When B2O3 (amorphous) is measured, the density is 1.84 g/cm³ (glass, relative density). At the HSE06+D3 level, B2O3 (P212121) shows a theoretical least direct gap of 6.94 eV, a density of 2.26 g/cm³ and an energy above competing phases of 87 meV/atom.